Calculated properties

Within hybrid DFT (HSE06), the point defect Va$_{Te}$ in monoclinic Ag$_{2}$In$_{2}$TeSe$_{3}$ (space group C2) (remark: further charges may be stable) is found to have a (2+/0) thermodynamic transition level above the valence band edge of 0.28 eV and a (2+/0) thermodynamic transition level below the conduction band edge of 0.64 eV.

The point defect Ta$_{Hf}$ in monoclinic hafnium tetraiodide (HfI$_{4}$) (space group C2/c) was studied in r2SCAN+rVV10 with HSE06 band edges, where its (1+/0) thermodynamic transition level above the valence band edge equals 1.35 eV, its donor ionization energy (1+/0) equals 1.51 eV, its acceptor ionization energy (0/1-) equals 2.38 eV and its (0/1-) thermodynamic transition level below the conduction band edge equals 0.49 eV.

Within r2SCAN+rVV10 with HSE06 band edges, the point defect F$_{Se}$ in rhombohedral Zn$_{3}$In$_{2}$Se$_{6}$ (space group R3) (Wyckoff 9b, (x, y, z) = (0.04, 0.37, 0.46)) is found to have a (1+/1-) thermodynamic transition level above the valence band edge of 1.17 eV and a (1+/1-) thermodynamic transition level below the conduction band edge of 0.72 eV.

A Nb$_{Zr}$-Ge$_{Zr}$ pair in monoclinic zirconia (space group P2$_{1}$/c) was studied in hybrid DFT (HSE06), where its (2-/3-) thermodynamic transition level above the valence band edge equals 4.74 eV and its (2-/3-) thermodynamic transition level below the conduction band edge equals 0.47 eV.

The point defect Cl$_{O}$ in K2NiF4-type Ba$_{2}$ZrO$_{4}$ (reduced coordinates (0, 0, 0.16), position 4e) was studied in hybrid DFT (HSE06) (remark: further charges may be stable), where its (1+/0) thermodynamic transition level above the valence band edge equals 4.60 eV and its donor ionization energy (1+/0) equals 0.00 eV.

Interstitial H in InGeO3 (space group P-31m) was studied in r2SCAN with HSE06 band edges, where its (1+/0) thermodynamic transition level above the valence band edge equals 2.69 eV and its donor ionization energy (1+/0) equals 0.05 eV.

Within hybrid DFT (HSE06), Cu on Nb's site in Cu6TaNbSe8 (space group F-43m) is found to have a (1+/0) thermodynamic transition level above the valence band edge of 0.03 eV, a donor ionization energy (1+/0) of 2.27 eV, an acceptor ionization energy (0/1-) of 0.74 eV, a (0/1-) thermodynamic transition level below the conduction band edge of 1.55 eV, a (1-/2-) thermodynamic transition level above the valence band edge of 1.88 eV and a (1-/2-) thermodynamic transition level below the conduction band edge of 0.42 eV.

A Ca$_{Ga}$-C$_{O}$ pair in monoclinic gallium oxide was studied in DFT (r2SCAN) (remark: the host may rearrange around C_O–Ca_Ga(+3); C_O–Ca_Ga(+3) may not be converged; the host may rearrange around C_O–Ca_Ga(+1)), where its (3+/1+) thermodynamic transition level above the valence band edge equals 1.46 eV.